DFT results

Sb5Te4 in P-3m1, #164 by r2SCAN => average interband ε_2 from 800 to 2500 nm 53.2, volume-normalized absorption cross-section of a small spherical particle in water, averaged over λ = 700–1350 nm 2.1 μm² per μm³, volume-normalized absorption cross-section of a small spherical particle in water, averaged over λ = 400–700 nm 7.9 μm² per μm³